| formula | case | theory | remark | result |
|---|---|---|---|---|
| hydroxylated α-Al2O3 (0001) facet with bridge-bonded OH at a surface concentration of 15.3/nm² | surface O atom (bonded to 2 Al, and to Ir of the adsorbate; accepting an H bond from O; 0.1 Å below the adsorbate-free surface's top heavy atom) beside the adsorbed product of the step O-H* + Ir(acac)3 → O-Ir(acac)2* + Hacac, coverage 0.73 per nm² | r²SCAN ΔSCF on r²SCAN+rVV10 geometries | its lab check passed, but had no case like this; the product may have lower forms | core-level O 1s binding-energy shift (relative to the substrate's own line) -0.60 eV; initial-state part of the O 1s shift (relative to the substrate's own line) -0.24 eV |
| α-cristobalite SiO2(101) with 4.9 single silanols per nm² | reaction O-Cu(dmap)* + H2O → O-Cu(OH)* + Hdmap (co-reactant's ligand exchange; following O-H* + Cu(dmap)2 → O-Cu(dmap)* + Hdmap; the grafted Cu is bonded to one O and one OH of the surface; dmap = 1-dimethylamino-2-propoxo), 1.63 nm² cell | HSE06-D3(BJ)//r²SCAN+rVV10 | not checked against measurements; the reference surface relaxed to a lower form | adsorption energy before reaction (negative if bound) -0.72 eV; reaction energy (from the separated reactants to the separated products) 1.37 eV; reaction energy (from the separated reactants to the adsorbed products, before desorption) -0.12 eV; desorption energy of the gaseous product 1.48 eV |
| the gas-phase silylation Pt(CH3)2(cod) + Si2Cl6 → Pt(SiCl3)(CH3)(cod) + SiCl3CH3 | cod: 1,5-cyclooctadiene | PW6B95-D3(BJ)//ωB97X-D3(BJ) | not checked against measurements; part of the path wasn't followed, so the barrier may be higher | transition-state enthalpy at 298 K (relative to the separated reactants, singlet path, step 2 of 2) -50.3 kJ/mol |
| bare Mo(110) | ordered monolayer of the carboxylic acid C8H8O2 (R-COOH → RCOO* + ½ H2, R = benzyl), 4.77 molecules per nm², 2 per cell | rev-vdW-DF2 | a carboxylate has bent over, and binds through its carbon too | mean number of bonds to the surface 6 per molecule; mean bond length from the molecule's O to the surface's Mo 2.18 Å; mean bond length from the molecule's C to the surface's Mo 2.44 Å |
| the gas-phase dissociative electron attachment e⁻ + YCl3(OMe2) → YCl2(OMe2)⁻ (as loosely held pieces) + Cl | - | CCSD(T)//ωB97X-D3(BJ) | not checked against measurements | thermochemical threshold energy at 0 K 4.97 eV |
| tetragonal SrTiO3(001) with a TiO2 top layer, initially bare, after 5.0 HF per nm² are adsorbed | removal of one surface atom as SrF2(g), 1.21 nm² cell | r²SCAN+rVV10 | not checked against measurements; a rebuilt layer, which a real surface needn't reach; an upper bound | removal energy (at the easiest site found, with any ligands taken from the surface) 5.80 eV |
| Si(100)-(2×1), with one H on each dimer atom | reaction Si-H* + SiH2(NMe2)2 → Si-SiH2(NMe2)* + HNMe2 (ligand exchange on a hydrogen-ended surface), 1.18 nm² cell | rev-vdW-DF2//r²SCAN+rVV10 | not checked against measurements | adsorption energy before reaction (negative if bound) -0.53 eV; reaction energy (from the separated reactants to the separated products) 0.17 eV |
| a-In–Ga–Zn–O with cation ratio In:Ga:Zn = 2:3:1 | O atom (bonded to 2 Ga and 1 Zn at 1.81 to 1.98 Å), defect-free, quenched sample 6 | DFT-r2SCAN | such values missed their lab check; a learned potential made the glass | quadrupole coupling C_Q of ¹⁷O 4.57 MHz; field-gradient asymmetry η 0.51 |
| a-In–Ga–Zn–O with cation ratio In:Ga:Zn = 2:1:1 | Zn atom (bonded to 4 O; 3.65 Å from the defect) at an O vacancy (charge 0; the missing O was bonded to 2 In, 1 Ga and 1 Zn; nearest metals Ga at 2.2 Å, Zn at 2.2 Å, In at 2.3 Å, In at 2.6 Å and In at 3.0 Å) | HSE06 on r²SCAN geometries | such values missed their lab check; a learned potential made the glass; includes a lasting rearrangement of the glass | quadrupole coupling C_Q of ⁶⁷Zn 26.3 MHz |
| amorphous-phase Ga2O3 | Ga atom (bonded to 4 O; 3.15 Å from the defect) at an O vacancy (charge +2; the missing O was bonded to 3 Ga; nearest metals Ga at 1.9 Å, Ga at 1.9 Å, Ga at 2.0 Å, Ga at 3.1 Å and Ga at 3.2 Å) | DFT-r2SCAN | such values missed their lab check; a learned potential made the glass | quadrupole coupling C_Q of ⁷¹Ga 13.7 MHz; field-gradient asymmetry η 0.80 |
| H_i in a-In-Ge-O (In:Ge = 5:1) | 155-atom sample no. 6, Fermi level at the conduction band minimum, against ½H2 | DFT-HSE06 | a learned potential made the glass; not checked against measurements; includes a lasting rearrangement of the glass | formation energy at the most stable site (charge -1, as a hydroxyl beside two trapped electrons) 0.73 eV |
| clean GaSb(110) | neutral Mg atom on Ga's site, 1.58 nm² cell | r²SCAN+rVV10 | this method missed its lab check | segregation energy from the sixth atomic layer to the top atomic layer (negative if favourable) -0.17 eV; segregation energy from the sixth atomic layer to the second atomic layer (negative if favourable) -0.22 eV; segregation energy from the sixth atomic layer to the third atomic layer (negative if favourable) -0.01 eV; segregation energy from the sixth atomic layer to the fourth atomic layer (negative if favourable) -0.02 eV |
| Ge | vacancy–sulfur defect pair (V_Ge–S_Ge), at the measured lattice, charge -1, spin 1/2, about Cs symmetry, nucleus: Ge with 3 Ge at 2.48 to 2.53 Å, with the most spin, mean of 2 alike | PBEsol on HSE06 geometries | probably depends on the cell's size; sensitive to the k-mesh; the isotropic part lacks core polarization | isotropic ⁷³Ge hyperfine coupling a -126 MHz; axial ⁷³Ge hyperfine coupling b (A∥ = a + 2b) -4.22 MHz |
| a free-standing (010) film of 6 cation layers cut from polar orthorhombic (Pca21) ZrO2 | polar axis c, 2×1 cell, bare, doped with 2 Al for Zr and 1 O vacancy per 54 Å² cell, dopants in the middle layers | r²SCAN on r²SCAN+rVV10 geometries | not checked against measurements; the doped film is only metastable; includes a rearrangement of a face | solution energy (taking up corundum and giving off monoclinic ZrO2) 0.614 eV per Al; magnitude of the change on doping in the vacuum-level step 0.04 eV |
| ferroelectric orthorhombic HfO2 | vacancy–carbon defect pair (V_O–C_O), charge +3, spin 1/2, on the O site with 3 Hf at a mean 2.10 Å and the O site with 4 Hf at a mean 2.18 Å, about C1 symmetry, nucleus: Hf with 6 O at 2.03 to 2.22 Å and 1 C at 2.32 Å, 2.32 Å from the atom with the most spin | r²SCAN on HSE06 geometries | the electron may be partly the host's own | net spin on the atom (in its Voronoi cell) 0.016 electrons |
| Mg/Si co-substituted AlN in the layered hexagonal phase, kept flat, with cation-site fractions of 16.7% and 16.7%, respectively | clamped to the wurtzite phase's (0001) plane at +2% biaxial strain, one quasi-random Al32Mg8Si8N48 cell | HSE06 on r²SCAN+rVV10 geometries | not checked against measurements | highest filled level relative to the wurtzite film's (aligned at the anions) 0.68 eV; lowest empty level relative to the wurtzite film's (aligned at the anions) 0.78 eV |